{"compound": "Ir(100) bearing an EtCp adlayer", "system": "lateral cell area: 1.19 nm²", "method": "rev-vdW-DF2", "remark": "not checked against measurements; a forced packing, past saturation", "mean formation energy per adsorbate (4.2 per nm², against CH4(g) and H2(g)) [eV]": 5.58}
{"compound": "an adlayer of NiCp on Al-terminated Ni2Al3(10-11)", "system": "1.93 nm² cell", "method": "r2SCAN+rVV10//rev-vdW-DF2", "remark": "not checked against measurements; lies above a mixture of thinner and denser layers in rev-vdW-DF2", "mean formation energy per adsorbate (4.1 per nm², against Ni(s), CH4(g) and H2(g)) [eV]": 5.12}
{"compound": "CH3O overlayer on the Al/Cu-terminated θ-CuAl2(101) surface", "system": "lateral cell area: 1.41 nm²", "method": "rev-vdW-DF2", "remark": "not checked against measurements", "mean formation energy per adsorbate (0.7 per nm², against CH4(g), H2O(g) and H2(g)) [eV]": -0.16, "mean formation energy per adsorbate (7.1 per nm², against CH4(g), H2O(g) and H2(g)) [eV]": -0.15}
{"compound": "Al/Cu-terminated η2-CuAl(001) slab (axes b < c < a) with adsorbed atomic O", "system": "lateral cell area: 1.23 nm²", "method": "optB88-vdW//rev-vdW-DF2", "remark": "not checked against measurements; the surface itself rearranges; at best metastable in rev-vdW-DF2; may be far too high, as forms that rebuild the surface were set aside", "mean formation energy per adsorbate (10.6 per nm², against O2(g)) [eV]": -4.04}
{"compound": "N adlayer on the mixed Si/Ti-terminated Ti5Si3(0001) surface", "system": "lateral cell area: 1.44 nm²", "method": "rev-vdW-DF2", "remark": "not checked against measurements; the surface itself rearranges; the program warned about an electronic state", "mean formation energy per adsorbate (6.3 per nm², against N2(g)) [eV]": -2.46, "mean formation energy per adsorbate (9.0 per nm², against N2(g)) [eV]": -2.05, "mean formation energy per adsorbate (12.5 per nm², against N2(g)) [eV]": -1.82}